HSE06 on r2SCAN geometries gives an O atom (bonded to 3 In and 1 Ga; 3.77 Å from the defect) at interstitial H (charge -1; as H on metal; nearest metals In at 1.8 Å, In at 1.9 Å, In at 2.9 Å, In at 3.2 Å and In at 3.3 Å) in amorphous In-Ga mixed oxide with a molar In-to-Ga ratio of 3:1 (remark: such values missed their lab check; a learned potential made the glass; usually not the lowest form at this charge; the sign means little, as η is near 1) an oxygen-17 quadrupolar coupling C_Q of -1.66 MHz.

DFT-r2SCAN gives an O atom (bonded to 4 Zn; 2.83 Å from the defect) at an O vacancy (charge +2; the missing O was bonded to 4 Zn; nearest metals Zn at 2.1 Å, Zn at 2.4 Å, Zn at 2.5 Å, Zn at 2.5 Å and Zn at 3.0 Å) in amorphous Ga-Zn mixed oxide with a molar Ga-to-Zn ratio of 1:5 (remark: such values missed their lab check; a learned potential made the glass) an oxygen-17 quadrupolar coupling C_Q of 1.71 MHz and an asymmetry parameter of the nuclear quadrupole interaction of 0.49.